Compound & Symmetry & Functional & Remark & Formation energy [eV/atom] \\
\hline
Hg₃SeTe₂ & P3m1, #156 & vdW-DF-cx & doubtful: it includes the strain energy of another functional's geometry & -0.15 \\
Ge₃N₂P₂ & Pm, #6 & AM05 & doubtful: it includes the strain energy of another functional's geometry & 0.18 \\
Rb2SrPbBr6 & P21/c & PBE+D3(BJ) & doubtful: it includes the strain energy of another functional's geometry & -1.86 \\
RuFe3N & C2 & PET-OMat-S (machine-learned potential) & - & 0.20 \\
GaAlPBi & Pmm2 & PET-OMat-S (machine-learned potential) & - & -0.12 \\
TiNbO₄ & I-4m2, #119 & DFT-PBEsol & doubtful: it includes the strain energy of another functional's geometry & -2.78 \\
ordered Mg₀.₆₂₅Zn₀.₃₇₅S₀.₅Se₀.₅ & Cm, #8 & DFT (LDA) & doubtful: it includes the strain energy of another functional's geometry & -1.11 \\
LaSc₂AlO₆ & Pmn2₁, #31 & MACE-MPA-0 (machine-learned potential) & - & -3.35 \\
scandium orthoniobate & P-4m2, #115 & DFT-PBEsol & - & -3.04 \\
Ti₃Nb₃C₄Si₂ & P3m1, #156 & AM05 & - & -0.81 \\
Ge₂BiSb₃Te₈ & Cm, #8 & DFT (LDA) & doubtful: it includes the strain energy of another functional's geometry & 0.01 \\
ZrNbNi₂Si₄ & Pmmm, #47 & DFT-PBEsol & - & -0.33 \\